MoCo (P4/mmm) by PBE → Fermi-surface average of v$_F$ 5.496 10⁵ m/s
Se (No. 12), under 6 GPa by PBE → Fermi-surface average of v$_F$ 5.681 10⁵ m/s
ZrSe$_2$ (No. 225) by PBE → Fermi-surface average of v$_F$ 3.296 10⁵ m/s
CdTe (No. 194) by r²SCAN → Fermi-surface average of v$_F$ 4.313 10⁵ m/s